SCAN+rVV10 predicts that hexagonal Hf4C2AsS (P-6m2, #187) (+1% uniaxial strain along [0001], other dimensions held) has a near-Fermi-level density of states (DOS, window half-width ≈ 0.2 eV) of 0.316 states/eV per atom.
r²SCAN predicts that tetragonal NbRh2Zn (I4/mmm, #139) (+3.6% shear strain between [001] and [110]) has a mean nearest-neighbour distance of 2.654 Å, a shortest Rh–neighbor distance in the first coordination shell of 2.654 Å and a d_max from Rh to its first coordination shell of 2.891 Å.